First-principles data

PBEsol gives cubic NiAu3In8 (Pm-3m) a density of states within about 0.4 eV of the Fermi energy of 0.363 states/eV per atom and a frequency of the highest optical mode at Γ in the computed cell of 183.4 1/cm. MS-B86bl gives trigonal ZrTi5C6 (P-3m1) a density of states within about 0.4 eV of the Fermi energy of 0.147 states/eV per atom. N12 predicts that orthorhombic LaZnAl (Imm2) has a density of states within about 0.4 eV of the Fermi energy of 0.649 states/eV per atom. HSEsol gives MoPt3Zn2 (P4/mmm) a density of states within about 0.4 eV of the Fermi energy of 0.338 states/eV per atom. HSE06 predicts that orthorhombic WTiMo2Te8 (Pmm2) (under 1 GPa pressure) has a density of states within about 0.4 eV of the Fermi energy of 0.289 states/eV per atom. HSE06 gives SrRu2GaAs (I4mm) a density of states within about 0.4 eV of the Fermi energy of 0.160 states/eV per atom. PBEsol predicts that monoclinic Y3Zr2TiN6 (C2/m) has a density of states within about 0.4 eV of the Fermi energy of 0.283 states/eV per atom, an arithmetic mean of the Voigt and Reuss shear moduli of 155.8 GPa, an isotropic Young's modulus in the Voigt–Reuss–Hill (VRH) scheme of 377.6 GPa, a frequency of the highest optical mode at Γ in the computed cell of 574.3 1/cm, an YTiN2–YZrN2 mixing energy (R-3m endmembers as reference) of 14.34 meV/atom and a polycrystalline Poisson's ratio ν (Hill average) of 0.212. LDA gives hexagonal TiB2 a density of states within about 0.4 eV of the Fermi energy of 0.144 states/eV per atom. r2SCAN predicts that Nb3Mo2 (Fmmm) has a density of states within about 0.4 eV of the Fermi energy of 0.834 states/eV per atom. r2SCAN gives orthorhombic Hf2ZrTiN2 (Amm2) a density of states within about 0.4 eV of the Fermi energy of 0.426 states/eV per atom. PBEsol gives monoclinic Ca4Rh2NiPdZn2 (Cm) a density of states within about 0.4 eV of the Fermi energy of 0.471 states/eV per atom, an arithmetic mean of the Voigt and Reuss shear moduli of 32.31 GPa, an isotropic Young's modulus in the Voigt–Reuss–Hill (VRH) scheme of 84.92 GPa, a frequency of the highest optical mode at Γ in the computed cell of 238.7 1/cm, a Ca2RhPdZn–Ca2RhNiZn mixing energy (Imm2 endmembers as reference) of 3.705 meV/atom and a polycrystalline Poisson's ratio ν (Hill average) of 0.314. AM05 predicts that monoclinic Sr6Ir3Zn2Cd (Cm) has a density of states within about 0.4 eV of the Fermi energy of 0.595 states/eV per atom. Experiment gives CrPt (CuAuI type, P4/mmm) an ordered moment of 2.24 μB (for Cr, 300 K, atomically ordered). HSE06 gives L10 CrPt (P4/mmm) a density of states within about 0.4 eV of the Fermi energy of 0.904 states/eV per atom, a frequency of the highest optical mode at Γ in the computed cell of 234.6 1/cm and a maximum spin magnetic moment on a single atom of 3.611 Bohr magnetons. LDA predicts that orthorhombic Ta2NbAl9 (Fmmm) has a density of states within about 0.4 eV of the Fermi energy of 0.185 states/eV per atom. SCAN predicts that rhombohedral Sc2MoAl3 (R-3m) has a density of states within about 0.4 eV of the Fermi energy of 0.680 states/eV per atom. HSE03 gives monoclinic CaNi4S4O4 (C2/m) a density of states within about 0.4 eV of the Fermi energy of 0.106 states/eV per atom. HSE03 gives MnRhBi (F-43m) a density of states within about 0.4 eV of the Fermi energy of 0.562 states/eV per atom, a near-E_F spin polarization of -5.36 % and a maximum spin magnetic moment on a single atom of 4.430 Bohr magnetons. TM gives orthorhombic W2IrCu (Fmmm) a density of states within about 0.4 eV of the Fermi energy of 0.914 states/eV per atom. LDA gives trigonal GeSn2 (P3m1) (ε_[0001] = +3%, uniaxial) a density of states within about 0.4 eV of the Fermi energy of 0.152 states/eV per atom. revTPSS gives hexagonal Ta3C2P (P6_3/mmc) (keeping the Zr3C2P lattice) a density of states within about 0.4 eV of the Fermi energy of 0.521 states/eV per atom. BLYP predicts that monoclinic Ag3NiIn2 (Pm) (remark: doubtful) has a density of states within about 0.4 eV of the Fermi energy of 0.412 states/eV per atom. PBEsol gives orthorhombic CaMgRh2C2 (Fmmm) a density of states within about 0.4 eV of the Fermi energy of 0.387 states/eV per atom. r2SCAN+SOC predicts that tetragonal Mn3PtAs (P-4m2) has a density of states within about 0.4 eV of the Fermi energy of 0.467 states/eV per atom, a maximum spin magnetic moment on a single atom of 3.853 Bohr magnetons and a maximum on-site orbital magnetic moment (absolute value) of 0.017 Bohr magnetons. TM predicts that Co2FeGa (P4/mmm) has a density of states within about 0.4 eV of the Fermi energy of 0.475 states/eV per atom, a near-E_F spin polarization of 5.04 % and a maximum spin magnetic moment on a single atom of 2.762 Bohr magnetons.